Ga4Al4As6BiSb [Pm, no. 6] by PBEsol+D3(BJ) (remark: doubtful: it includes the strain energy of another functional's geometry) → excess enthalpy over a mechanical mixture of R3m Ga2Al2As3Sb and R3m Ga2Al2As3Bi 0.906 meV/atom